DFT results

According to DFT (r2SCAN), tetragonal Ca2Rb3F7 (space group P4_2/mnm) has a mass per unit volume of 3.47 g/cm3, a ΔE vs. competing phases of 3 meV per atom and an E_coh of 4.62 eV atom⁻¹.
According to r2SCAN+rVV10, Ho5BiTe5 (space group C2/m) has a mass per unit volume of 8.19 g/cm3, a ΔE vs. competing phases of 8 meV per atom and a total DOS at the Fermi energy of 0.31 per eV per atom.
At the DFT (r2SCAN) level, rhombohedral RhFe7Se16 (space group R-3) shows a mass per unit volume of 7.50 g/cm3, a ΔE vs. competing phases of 58 meV per atom, an E_coh of 3.57 eV atom⁻¹ and a total DOS at the Fermi energy of 0.19 per eV per atom.
According to DFT (r2SCAN), ZrCuSiP (space group P4/nmm) has a mass per unit volume of 5.83 g/cm3, a ΔE vs. competing phases of 18 meV per atom, an E_coh of 5.20 eV atom⁻¹ and a total DOS at the Fermi energy of 0.14 per eV per atom.
At the DFT (r2SCAN) level, K6PdSi2 (space group R-3m) shows a mass per unit volume of 2.09 g/cm3, a ΔE vs. competing phases of 204 meV per atom, an E_coh of 2.03 eV atom⁻¹ and a total DOS at the Fermi energy of 0.31 per eV per atom.
According to DFT (PBEsol), monoclinic Mo2Y2C3 (space group C2/m) has a mass per unit volume of 6.66 g/cm3, a ΔE vs. competing phases of -59 meV per atom and a total DOS at the Fermi energy of 0.23 per eV per atom.
At the DFT (r2SCAN) level, hexagonal AlZnDy (space group P6_3/mmc) shows a mass per unit volume of 6.90 g/cm3, a ΔE vs. competing phases of 13 meV per atom and a total DOS at the Fermi energy of 0.61 per eV per atom.
At the DFT (r2SCAN) level, Y36TaW5O72 (space group P-1) shows a mass per unit volume of 5.88 g/cm3, a ΔE vs. competing phases of 5 meV per atom, an E_coh of 7.15 eV atom⁻¹ and a total DOS at the Fermi energy of 0.20 per eV per atom.
At the r2SCAN+rVV10 level, tetragonal Ir4Si5 (space group P-4c2) shows a mass per unit volume of 11.36 g/cm3, a ΔE vs. competing phases of 37 meV per atom and an E_coh of 6.72 eV atom⁻¹.
At the DFT (PBEsol) level, tetragonal BiIn2As (space group I-42d) shows a mass per unit volume of 6.53 g/cm3, a ΔE vs. competing phases of 50 meV per atom and a total DOS at the Fermi energy of 0.01 per eV per atom.
At the r2SCAN+rVV10 level, monoclinic In3PdMg6 (space group P2_1/m) shows a mass per unit volume of 4.76 g/cm3, a ΔE vs. competing phases of 38 meV per atom, an E_coh of 2.55 eV atom⁻¹ and a total DOS at the Fermi energy of 0.35 per eV per atom.
According to DFT (r2SCAN), BeCdSn2As4 (space group I-4) has a mass per unit volume of 5.44 g/cm3, a ΔE vs. competing phases of 23 meV per atom and an E_coh of 3.06 eV atom⁻¹.
At the r2SCAN+rVV10 level, monoclinic TiBi7Sb24S48 (space group Cm) shows a mass per unit volume of 5.01 g/cm3, a ΔE vs. competing phases of 37 meV per atom and an E_coh of 3.32 eV atom⁻¹.
At the hybrid DFT (HSE06) level, tetragonal Ti7Ca8SiO24 (space group I4/m) shows a mass per unit volume of 4.08 g/cm3 and a ΔE vs. competing phases of 43 meV per atom.
According to DFT (r2SCAN), monoclinic Ti4CrS8 (space group C2/m) has a mass per unit volume of 3.54 g/cm3, a ΔE vs. competing phases of -5 meV per atom, an E_coh of 5.03 eV atom⁻¹ and a total DOS at the Fermi energy of 0.39 per eV per atom.
At the DFT (r2SCAN) level, Sr3Al2O6 (space group R3) shows a mass per unit volume of 4.05 g/cm3, a ΔE vs. competing phases of 22 meV per atom and an E_coh of 5.88 eV atom⁻¹.